Computed values

[ωB97M-V//ωB97X-D3(BJ)] the gas-phase dissociative ionization e⁻ + LaCl2(OEt) → LaCl2⁺ + OEt + 2 e⁻ (remark: not checked against measurements; a structure keeps a stray imaginary mode): thermochemical threshold energy at 0 K = 10.87 eV
[ωB97M-V//ωB97X-D3(BJ)] gas-phase ion-pair formation e⁻ + AlMe2(iPr-amd) → AlMe(iPr-amd)⁺ + CH3⁻ + e⁻, iPr-amd: N,N'-diisopropylacetamidinato (remark: not checked against measurements): thermochemical threshold energy at 0 K = 8.37 eV
[PBE0-D3(BJ)//ωB97X-D3(BJ)] gas-phase dissociative electron attachment e⁻ + CoCp(C4H6) → Co(C4H6) + Cp⁻, ligand: butadiene (remark: not checked against measurements; the double hybrid and the other functionals disagree; a ground state's spin is unsure): thermochemical threshold energy at 0 K = 1.94 eV
[r2SCAN-D4//ωB97X-D3(BJ)] gas-phase dissociative ionization e⁻ + Si(OMe)3(acac) → Si(OMe)3⁺ + acac + 2 e⁻, acac: acetylacetonato (remark: not checked against measurements): thermochemical threshold energy at 0 K = 10.42 eV
[PBE0-D3(BJ)//ωB97X-D3(BJ)] gas-phase ion-pair formation e⁻ + NbF5(NMe3) → NbF5⁻ + NMe3⁺ + e⁻ (remark: not checked against measurements): thermochemical threshold energy at 0 K = 6.96 eV
[B2GP-PLYP-D3(BJ)//ωB97X-D3(BJ)] gas-phase ion-pair formation e⁻ + Y(OEt)3 → Y(OEt)2⁺ + OEt⁻ + e⁻ (remark: not checked against measurements): thermochemical threshold energy at 0 K = 8.50 eV
[B2GP-PLYP-D3(BJ)//ωB97X-D3(BJ)] the gas-phase dissociative ionization e⁻ + Cu(nacnac)(C2H4) → Cu(nacnac) + C2H4⁺ + 2 e⁻, nacnac: N,N'-dimethyl-2,4-pentanediiminato (remark: not checked against measurements): thermochemical threshold energy at 0 K = 11.76 eV
[PBE0-D3(BJ)//ωB97X-D3(BJ)] gas-phase ion-pair formation e⁻ + TiCl3(dmp) → TiCl3⁻ + dmp⁺ (rearranged) + e⁻, dmp: 3-dimethylaminopropyl (remark: not checked against measurements): thermochemical threshold energy at 0 K = 5.67 eV
[PBE0-D3(BJ)//ωB97X-D3(BJ)] gas-phase dissociative electron attachment e⁻ + VH(OEt)3 → V(OEt)3⁻ + H (remark: not checked against measurements): thermochemical threshold energy at 0 K = 1.27 eV
[ωB97M-V//ωB97X-D3(BJ)] the gas-phase dissociative ionization e⁻ + Y(NH2)(OEt)2 → Y(OEt)2 + NH2⁺ + 2 e⁻ (remark: not checked against measurements): thermochemical threshold energy at 0 K = 15.21 eV
[PBE0-D3(BJ)//ωB97X-D3(BJ)] gas-phase dissociative electron attachment e⁻ + NbPhCl4 → NbCl4 + Ph⁻ (remark: not checked against measurements): thermochemical threshold energy at 0 K = 1.16 eV
[PBE0-D3(BJ)//ωB97X-D3(BJ)] the gas-phase ion-pair formation e⁻ + PH(NEtMe)2 → PH(NEtMe)⁻ + NEtMe⁺ (rearranged) + e⁻ (remark: not checked against measurements): thermochemical threshold energy at 0 K = 7.32 eV
[CCSD(T)//ωB97X-D3(BJ)] gas-phase dissociative ionization e⁻ + Te(OH)(OtBu) → Te(OH)⁺ + OtBu + 2 e⁻ (remark: not checked against measurements): thermochemical threshold energy at 0 K = 11.14 eV
[ωB97M-V//ωB97X-D3(BJ)] gas-phase dissociative ionization e⁻ + NbCl5(PMe3) → NbCl4(PMe3) + Cl⁺ + 2 e⁻ (remark: not checked against measurements): thermochemical threshold energy at 0 K = 15.80 eV
[ωB97M-V//ωB97X-D3(BJ)] hmds⁻ + GeF channel of dissociative electron attachment to gaseous GeF(hmds), hmds: bis(trimethylsilyl)amido (remark: not checked against measurements): thermochemical threshold energy at 0 K = 1.43 eV
[r2SCAN-D4//ωB97X-D3(BJ)] gas-phase dissociative electron attachment e⁻ + GaCp3 → GaCp2⁻ (rearranged) + Cp (remark: not checked against measurements): thermochemical threshold energy at 0 K = -0.10 eV